Computed values

## Nb2MoRu [Fm-3m], neutral Ru vacancy, 32-atom cell, from the pure elements
DFT-PBEsol results
defect formation energy: 3.00 eV

## MgSc₇Rh₂Ag₆ [I4mm]
DFT-HSE06 results
volume: 19.0 Å³/atom

## (010) In₂Ga₂As₃Sb surface [Cm], d_slab = 6.3 Å
DFT-r2SCAN results
ionization energy: 5.09 eV

## Ba3Sr2Pt, (100) film, about 9 Å thick (on the ordered crystal's own axes), with Ca for the outermost Ba
DFT-PBEsol results
density of states within about 0.2 eV of the Fermi level: 0.903 states/eV per atom

## FeIrB [Fdd2], neutral B vacancy, 24-atom cell
DFT-HSE06 results
density of states within about 0.4 eV of the Fermi level: 0.283 states/eV per atom
spin polarisation near the Fermi level: -37.26 %
net spin moment of the cell: 25.88 μB
largest spin moment on one atom: 3.378 μB

## MnNi₇ [Fm3̄m], Ti_{Mn}, site fraction 1/4
MACE-MPA-0 (machine-learned potential) results
substitution energy: -1.08 eV

## LaTaGe [P4/nmm]
BEEF-vdW results
remark: doubtful: it includes the strain energy of another functional's geometry
energy of formation: -0.49 eV/atom

## (112̄0) TaCu₂ surface [P6/mmm], d_slab = 4.2 Å
DFT-r2SCAN results
surface energy: 2.20 J/m2